Calculated properties

Hf(MeCp)2Me(OMe) adsorbed on amorphous SiO2 with 4.1 OH per nm², undissociated, 0.69 molecules/nm² by ωB97M-V//r2SCAN+rVV10 (remark: the same calculation in r2SCAN+rVV10 missed its lab check; one small patch, and a learned potential made the glass; the surface is metastable, as it has a lower form) → adsorption energy E_ads (negative = exothermic) -1.59 eV
thiophene adsorbed on Si(100)-(2×1), with one Cl on each dimer atom, undissociated, 0.85 molecules/nm² by ωB97M-V//r2SCAN+rVV10 (remark: not checked against measurements) → adsorption energy E_ads (negative = exothermic) -0.30 eV
atomic Cl adsorbed on bare amorphous Al₂O₃, 0.90 adsorbates per nm² by rev-vdW-DF2//r2SCAN+rVV10 (remark: not checked against measurements; one small patch, and a learned potential made the glass) → adsorption energy E_ads (negative = exothermic) -1.73 eV, E_ad referenced to 0.5 Cl₂ -0.32 eV
MeOH adsorbed on amorphous HfO2 with 6.7 F per nm², undissociated, 0.84 molecules/nm² by r2SCAN+rVV10 (remark: not checked against measurements; one small patch, and a learned potential made the glass; the surface is metastable, as it has a lower form; a bond of the surface opens) → adsorption energy E_ads (negative = exothermic) -1.52 eV